DFT results

Crystal; Symmetry; System; Theory; Remark; Result
Si2CGe; No. 156; substitutional As on the Ge site (site 2 of 3), substitution level 1/9; DFT-LDA; doubtful: it includes the strain energy of another functional's geometry; substitution energy -0.16 eV
NbMoSe4; No. 187; -; rev-vdW-DF2; doubtful; density of states within about 0.4 eV of the Fermi level 0.397 states/eV per atom